DFT results

rev-vdW-DF2//r2SCAN+rVV10 run on Ge(110) terminated with one H per outermost Ge atom, etch step (*Ge)(*GeH)2GeI + I(g) → (*GeH)2GeI2 + *Ge• (I• breaking the Ge-Ge back bond), surface unit cell of 1.36 nm² (remark: r2SCAN+rVV10 missed its lab check on barriers; semilocal DFT tends to lower or remove radicals' barriers; without the halogen atom's spin-orbit coupling) finished: transition-state energy (relative to the separated reactants) = -0.41 eV